Relaxed structures from a DFT study of the gas-phase oxidative addition CuI + CH4 → CuH(CH3)I

They can include metastable forms and fragments. Learned potentials proposed many of the starting structures.

A free molecule (1 C, 1 Cu, 4 H and 1 I atoms, triplet), relaxed in ωB97X-D3(BJ):
7
pbc="F F F"
Cu 0.553 0.485 -0.653
C -0.469 -0.329 0.941
H -1.526 -0.238 0.668
H -0.11 0.363 1.716
H -0.083 -1.353 0.996
H 1.623 1.569 -0.879
I 0.012 -0.497 -2.788

An intermediate (1 C, 1 Cu, 4 H and 1 I atoms, singlet), relaxed in ωB97X-D3(BJ):
7
pbc="F F F"
Cu -1.033 -0.732 -0.007
I -2.962 -2.106 -0.024
C 0.788 0.56 0.006
H 0.645 -0.256 0.755
H 1.708 0.333 -0.547
H 0.877 1.499 0.565
H -0.023 0.702 -0.749
